Computed values

crystal; symmetry; method; result
Ga3MgBa2Ge4; P-4m2; r2SCAN; "imaginary part of the interband dielectric function at 0.5 eV 26; imaginary part of the interband dielectric function at 0.75 eV 23; imaginary part of the interband dielectric function at 1 eV 19; imaginary part of the interband dielectric function at 1.25 eV 14; imaginary part of the interband dielectric function at 1.5 eV 16; imaginary part of the interband dielectric function at 2 eV 21"
AuPd2Sc; P4/mmm; r2SCAN; "average Bader charge of Sc 1.69 e; average Bader charge of Pd -0.48 e; average Bader charge of Au -0.72 e"
Zn2CrWO6; P21/c; r²SCAN+U shifted to the HSE06 gap; "RI at 589 nm (close to the ab-plane normal) 2.42; n(589 nm) at 8° from the a axis 2.73; refractive index along the b axis at 589 nm 2.75"
La3SrSe4; Cmmm; r²SCAN+rVV10; atomic volume 28.5 Å3/atom